First-principles data

Calculations on the BaBiO$_{5}$N(131) surface (Cm) with r2SCAN+rVV10 yield a surface energy of 0.5 J/m2.
With r2SCAN meta-GGA, we obtain for the Al$_{2}$InPd$_{5}$(001) surface (I4/mmm) a surface energy of 1.3 J/m2.
With r2SCAN meta-GGA, we obtain for the La$_{32}$GeN$_{31}$(210) surface (Pm$\bar{3}$m) a surface energy of 0.7 J/m2.
Calculations on the Al$_{4}$Cu$_{3}$(110) surface (Ia$\bar{3}$d) with r2SCAN meta-GGA yield a surface energy of 1.0 J/m2.
Calculations on the GaLa$_{3}$Se$_{6}$(110) surface (Cmc2$_{1}$) with r2SCAN meta-GGA yield a surface energy of 0.5 J/m2.
With r2SCAN meta-GGA, we obtain for the Pt$_{17}$WLa$_{27}$(101) surface (P1) a surface energy of 0.8 J/m2.
With r2SCAN meta-GGA, we obtain for the Fe$_{2}$ScBC(110) surface (Cmcm) a surface energy of 2.6 J/m2.
Calculations on the Ru$_{2}$Mo(100) surface (C2/m) with r2SCAN meta-GGA yield a surface energy of 3.0 J/m2.
With r2SCAN meta-GGA, we obtain for the Ti$_{2}$Si(0001) surface (P$\bar{6}$2m) a surface energy of 2.2 J/m2.
Calculations on BeAg2GeSe4(114) (I-42m, No. 121) with r2SCAN+rVV10 (remark: may be polar) yield a surface energy of 0.5 J/m2.
With r2SCAN meta-GGA, we obtain for the Bi$_{5}$Ba$_{5}$O$_{13}$(001) surface (C2) (remark: perhaps lowered by a distortion) a surface energy of 0.5 J/m2.
With r2SCAN meta-GGA, we obtain for the Cu$_{3}$IrLa$_{2}$(11$\bar{2}$3) surface (R$\bar{3}$m) a surface energy of 0.9 J/m2.
With r2SCAN meta-GGA, we obtain for the (211) surface of Zr3Cu2Zn (Fd-3m) a surface energy of 1.9 J/m2.
Calculations on the Ag$_{16}$Cu$_{8}$OsO$_{32}$P$_{7}$(111) surface (P1) with r2SCAN meta-GGA yield a surface energy of 0.4 J/m2.
With r2SCAN meta-GGA, we obtain for the (213) surface of NaLa8Ag7O16 (P-1) a surface energy of 0.6 J/m2.
Calculations on the Sb$_{2}$AsTe(01$\bar{1}$2) surface (R$\bar{3}$m) with r2SCAN+rVV10 yield a surface energy of 0.3 J/m2.
Calculations on the (110) face of lead(II,IV) oxide (Pb$_{3}$O$_{4}$) (Pbam) with r2SCAN meta-GGA yield a surface energy of 0.2 J/m2.
With r2SCAN meta-GGA, we obtain for the (01-15) surface of Sc2HfN2 (R-3m) a surface energy of 1.4 J/m2.
With r2SCAN+rVV10, we obtain for the (101) surface of Rb2Pt(CN)4 (Imma) a surface energy of 0.2 J/m2.
With r2SCAN+rVV10, we obtain for the Ga$_{9}$Pd$_{2}$Sr$_{3}$(010) surface (Immm) a surface energy of 1.0 J/m2.
Calculations on the ramsdellite titanium dioxide(100) surface with r2SCAN+rVV10 yield a surface energy of 0.9 J/m2. In the lab, TiO2 (rutile, P42/mnm) shows a mean surface energy of 2.2 J/m² (surface enthalpy).
With r2SCAN meta-GGA, we obtain for the SnAu$_{2}$SrS$_{4}$(011) surface (C222$_{1}$) a surface energy of 0.2 J/m2.
With r2SCAN+rVV10, we obtain for the CrPdLi$_{4}$O$_{6}$(021) surface (C2) (remark: may be polar) a surface energy of 1.3 J/m2.
Calculations on the Nb$_{4}$TaSb$_{4}$(210) surface (I4/m) with r2SCAN meta-GGA (remark: perhaps lowered by a distortion) yield a surface energy of 0.9 J/m2.